Formula  Symmetry  System  Method  Remark  A_iso(⁶⁹Ga) [MHz]  Dipolar hyperfine coupling T(⁶⁹Ga) (A∥ = A_iso + 2T) [MHz]
wurtzite GaN  P6₃mc  Nᵢ-Ge_Ga associate, charge +1, spin 1/2, about C1 symmetry, nucleus: Ga with 4 N at 1.91 to 1.94 Å, 2.64 Å from the atom with the most spin  r2SCAN on HSE06 geometries  the isotropic part lacks core polarization; in a test radical the isotropic part was over 25% off the all-electron value  86.3  13.1